Calculations on a parallel-plate capacitor of wurtzite-type Al<sub>0.67</sub>Sc<sub>0.33</sub>N(0001) with both Pt(110) plates grounded (monodomain ferroelectric 8 cation layers thick, fcc Pt strained to be commensurate with it, less abundant cation ordered into zigzag chains, sharp interfaces) with r2SCAN+rVV10 (remark: not checked against measurements; the electrode is strained by up to 6.5%) yield a ratio of the out-of-plane polarization in the middle of the film to that of the bulk of 98 %. Calculations on an MFM capacitor at V = 0 (film: Pca21 Hf<sub>0.5</sub>Zr<sub>0.5</sub>O<sub>2</sub> (001), both electrodes: Mo (110)) (8 cation monolayers of ordered alloy, misfit taken up by straining the bcc Mo, abrupt interfaces, no domain walls, 1/2 ML of N added at the top interface (ML = one per outermost cation), downward polarization referred to cubic fluorite) with r2SCAN+rVV10 (remark: not checked against measurements) yield a ratio of the out-of-plane polarization in the middle of the film to that of the bulk of 101 %. Calculations on ferroelectric t-PbTiO<sub>3</sub>(001) (P4mm) between (001)-oriented platinum plates with no voltage across them (17 cation planes thick, ending in PbO, fcc Pt strained to fit the film, abrupt single-domain model, with La in place of all the outermost cations at its top interface, polarized away from the top interface) with r2SCAN+rVV10 (remark: not checked against measurements; a band edge is near the Fermi level in r2SCAN+rVV10, so carriers may spill into the film) yield a ratio of the out-of-plane polarization in the middle of the film to that of the bulk of 90 %. With r2SCAN+rVV10, we obtain for a hexagonal wurtzite Al<sub>0.67</sub>Sc<sub>0.33</sub>N(0001) slab between the Al-terminated (001) surfaces of two CoAl electrodes shorted together (film thickness: 8 cation planes, alloy order: zigzag minority-cation chains, electrodes: CsCl-type CoAl strained to the film, interfaces: abrupt, single domain) (remark: not checked against measurements) a ratio of the out-of-plane polarization in the middle of the film to that of the bulk of 104 %.